Calculated properties

Crystal, Symmetry, Case, Theory, Remark, Result
Fe2MnNi4Pt, "Amm2, no. 38", -, MACE-MPA-0 (machine-learned potential), -, B0 179 GPa
(11-20)-oriented CrRbSe2 surface, "R3m, no. 160", 5.7 Å thick, r²SCAN, doubtful: the cell's symmetry or starting geometry may have kept it from a lower structure, net spin moment 0.6 μ_B/atom
GeSeTe, "I2_12_12_1, no. 24", -, DFT-LDA, -, calculated bandgap 0.2 eV
MnFe2PdNi2, P4/mmm, -, PBEsol+DMFT, -, largest screened d-shell local moment in the paramagnetic phase 3.474 μ_B; largest unscreened (instantaneous) d-shell local moment 3.640 μ_B
(010)-oriented Ag3InLa3 surface, "P-1, no. 2", 11.2 Å thick, GGA-PBEsol, -, density of states within about 0.2 eV of the Fermi energy 1.202 states/eV per atom
(010)-oriented AgW5 surface, "Cmmm, no. 65", 13.9 Å thick, HISS, -, workfunction 4.3 eV
Hg7Se3Te5Zn, "Cm, no. 8", "neutral vacancy on the Hg sublattice (V_Hg) (site 4 of 7), 48-atom host supercell, chemical potentials taken from the elemental phases", PBEsol+D3, doubtful: it includes the strain energy of another functional's geometry, defect formation enthalpy ΔHf 1.6 eV
AgAl8CuW2, "P312, no. 149", "Zr on the W site (Zr_W) (next to 9 Al and 3 Cu), on 1 of 6 sublattice sites", r2SCAN+SOC, -, energy of substitution -0.6 eV
Ag5Cu4, I4mm, "neutral Ag vacancy (site 1 of 5), 36-atom cell", r²SCAN, -, density of states within about 0.4 eV of the Fermi energy 0.278 states/eV per atom
MnCu3Al4, P4/mmm, "(110) surface, 4.1 Å film", HSE, doubtful, spin polarization P close to the Fermi level -14.64 %
Ba2ZrTiO6, P4mm, "Nb substituting for Zr, 1 in 4", PET-OMat-S+D3(BJ) (machine-learned potential), -, energy of substitution 2.4 eV
(11-20)-oriented CSnV2 MAX phase surface, "P6_3/mmc, no. 194", 4.6 Å thick, r2SCAN+D3(BJ)-ATM+SOC, -, workfunction 4.0 eV
CuInTe2, Pmn21, "(100) surface, 11.0 Å film", DFT-LDA, -, electron affinity χ 4.3 eV
(11-20)-oriented CoNi3Pd surface, "R3m, no. 160", 7.6 Å thick, r²SCAN, -, specific surface energy 2.0 J/m2
O3SeZn2, "Pn-3m, no. 224", -, DFT-LDA, -, volume per atom 12 Å3/atom
(110)-oriented Mg4MnPd5 surface, "P4/mmm, no. 123", 8.5 Å thick, HSE, not the ground state; doubtful, density of states within about 0.2 eV of the Fermi energy 0.301 states/eV per atom
Ag3Al7GeY3, "Cm, no. 8", closely spaced impurity pair, N12, doubtful: it includes the strain energy of another functional's geometry, pair interaction energy E_int (negative values indicate attraction) 0.033 eV
(100)-oriented Ag3CsSe2 surface, "C2/m, no. 12", 15.2 Å thick, sX-LDA, -, calculated bandgap 0.8 eV
(110)-oriented SrTl surface, "Pm-3m, no. 221", 17.0 Å thick, rMS-RPBEl, -, density of states within about 0.2 eV of the Fermi energy 0.676 states/eV per atom
(001)-oriented O3VYb surface, "Pnma, no. 62", 10.3 Å thick, GGA-PBEsol, doubtful, workfunction 3.2 eV
Al3As2GaPSb, "P1, no. 1", -, GGA-PBEsol, -, directional harmonic mean hole mass ⟨1/mh*⟩⁻¹ 0.206 m₀; ΔE_mix vs. I-4 Ga4PAs2Sb and I-4 Al4PAs2Sb 2.946 meV per atom
Co4Ge4VW3, "Pm, no. 6", -, BLYP, doubtful: it includes the strain energy of another functional's geometry, ΔE_mix vs. Pnma VCoGe and Pnma WCoGe -4.570 meV per atom
I3Np, "Cmcm, no. 63", "ultrathin sheet, 2L", rVV10, -, valence band maximum below the vacuum level 5.1 eV
(110)-oriented Hf2MgS4 surface, "C2/m, no. 12", 10.2 Å thick, r²SCAN, -, specific surface energy 0.8 J/m2
(11-20)-oriented MgSn4Te5 surface, "R-3m, no. 166", 6.6 Å thick, HSE, -, calculated bandgap 0.3 eV
(11-20)-oriented Co3Ni2Pd surface, "P-6m2, no. 187", 6.3 Å thick, GGA-PBEsol, -, specific surface energy 2.5 J/m2
CuInS5Zn3, "P1, no. 1", "Cl on the S site (Cl_S) (site 2 of 10), 10% Cl-doped", GGA-PBEsol, doubtful, total magnetization of the cell 0.445 μ_B; highest spin magnetic moment among all atomic sites 0.100 μ_B
Y3PSe2, -, "(10-10) film, about 14 Å thick ({211} on the underlying cubic axes), with In for the outermost Y", HSE, -, workfunction 4.1 eV
(11-20)-oriented CZr3 surface, "R-3m, no. 166", 6.5 Å thick, GGA-PBEsol, -, density of states within about 0.2 eV of the Fermi energy 1.148 states/eV per atom
CdMg4ZnZr4, "Cmmm, no. 65", -, HSE, -, B0 68 GPa
(10-10)-oriented Au6BaSr2 surface, "P6/mmm, no. 191", 21.4 Å thick, N12, doubtful, density of states within about 0.2 eV of the Fermi energy 0.289 states/eV per atom
AuPd14Sc, "P4/mmm, no. 123", -, DFT-LDA, -, density of states within about 0.4 eV of the Fermi energy 1.374 states/eV per atom